Calculated properties

We ran WC on Na3TeF (Pm-3m, cubic) (+1% equibiaxial strain in (001)) and found that its calculated E_g^dir is 2.289 eV.
When C24H18N6 (P-1, triclinic) (-1.2% equibiaxial strain in (010)) is calculated with SCC-DFTB+LJ (tight binding), the calculated E_g^dir is 0.338 eV.
When Y2TaN3O (Immm, orthorhombic) (under 15 GPa) is calculated with r2SCAN meta-GGA, the calculated E_g^dir is 0.407 eV.
When HgZn3S4 (P3m1, trigonal) (-2% equibiaxial strain in (0001)) is calculated with TASK, the calculated E_g^dir is 1.937 eV.
We ran r²SCAN+rVV10 on Cs2CoSeSF (Cm, monoclinic) (+2% [11-20] uniaxial strain, lateral dimensions fixed) and found that its calculated E_g^dir is 1.220 eV.
We ran DFT (PBEsol) on Be2C (Fm-3m, cubic) and found that its calculated E_g^dir is 4.117 eV.
We ran HSE06+D3(BJ) on C34H42N6NiS4 (P-1, triclinic) (under 3 GPa) (remark: doubtful: the cell isn't fully relaxed) and found that its calculated E_g^dir is 1.319 eV.
We ran r²SCAN-L on Ag2InAlS2TeSe (P1, triclinic) and found that its calculated E_g^dir is 1.062 eV.
When SrBi2S4 (R-3m, rhombohedral) (fixed CaBi2S4 cell) is calculated with r²SCAN+D3(BJ), the calculated E_g^dir is 1.369 eV.
When AgInTe2 (I-42d, tetragonal) (+1% (100) biaxial strain, out-of-plane dimension fixed) is calculated with HSEsol, the calculated E_g^dir is 0.832 eV. In the lab, unstrained AgInTe2 (I-42d) shows a smallest direct gap of 1.12 eV (300 K, absorption).
We ran r2SCAN meta-GGA on Ti2FePdSb2 (I-42d, tetragonal) (under 2.5 GPa) and found that its calculated E_g^dir is 1.008 eV.
We ran HSE06 hybrid DFT on LiNbIrIn (F-43m, cubic) and found that its calculated E_g^dir is 1.635 eV and its orientationally averaged effective hole mass (harmonic average) is 0.290 m_0.
When C2Cl4N3P (Cmcm, orthorhombic) is calculated with DFT-LDA, the calculated E_g^dir is 3.659 eV.
When Ag2VPO6 (C2/m, monoclinic) (+2% (100) biaxial strain, out-of-plane dimension fixed) is calculated with HSE06 hybrid DFT, the calculated E_g^dir is 3.479 eV, the E_strained − E_unstrained is 5.760 meV atom⁻¹ and the mean in-plane stress (negative in compression) is 3.974 GPa.
We ran evGW@r²SCAN on C6H8Al2O4 (P-1) (-1% uniaxial strain along [001]) and found that its calculated E_g^dir is 6.312 eV.
We ran vdW-DF-cx on Pb2SiO4 (Pmc21, orthorhombic) (fixed Pb2GeO4 cell) and found that its calculated E_g^dir is 1.780 eV.